{"compound": "Rb5CuO2Te", "space_group": "P4/mmm", "method": "DFT-PBEsol", "atomic volume [Å3/atom]": 31.9}
{"compound": "HfZr2Ti6CN2", "space_group": "Cm", "method": "HSE03", "density of states within about 0.4 eV of the Fermi energy [states/eV per atom]": 0.512, "excess enthalpy over a mechanical mixture of C2/m Zr3Ti6CN2 and C2/m Hf3Ti6CN2 [meV atom⁻¹]": -0.840}
{"compound": "CaPbF4", "space_group": "P4/mmm", "method": "DFT-PBEsol", "largest normal-mode wavenumber at the simulation cell's Brillouin-zone center [cm^-1]": 364.9, "excess enthalpy over a mechanical mixture of Fm-3m CaF2 and Fm-3m PbF2 [meV atom⁻¹]": 19.22}
{"compound": "orthorhombic cadmium stannate", "system": "ε_[001] = +1.5%, uniaxial", "method": "DD-RSH-CAM", "theoretical energy band gap [eV]": 3.05}
{"compound": "Mg3Hg3Zn2O8", "space_group": "P4mm", "method": "mTASK", "density of states within about 0.4 eV of the Fermi energy [states/eV per atom]": 0.052}
{"compound": "SrPdCd", "space_group": "P-6m2", "method": "hybrid DFT (HSE06)", "remark": "doubtful: it includes the strain energy of another functional's geometry", "ΔHf [eV/atom]": -0.57}
{"compound": "rubidium tellurate (Rb2TeO4)", "space_group": "I-42m", "method": "HSE06+BSE", "exciton binding energy (lowest direct state) [eV]": 3.199, "photon energy of the first optically allowed exciton resonance [eV]": 2.808}
{"compound": "Ba2GaNbO6", "space_group": "Fm-3m", "system": "-1.5% (111) biaxial strain", "method": "hybrid DFT (HSE06)", "theoretical minimum direct energy gap [eV]": 4.828}